At the DFT-PBEsol level, C interstitial at the asymmetric Σ75 (3 -4 0)/(2 -11 10) grain boundary in bcc Mo (52.2°) (number 11 of 140 candidate sites, most stable first, ranked by a machine-learned force field, solute areal density 0.67 nm⁻²) (remark: not checked against measurements) shows a solute energy relative to that at its most favourable site in bulk Mo (negative values indicate a segregation tendency) of -1.62 eV.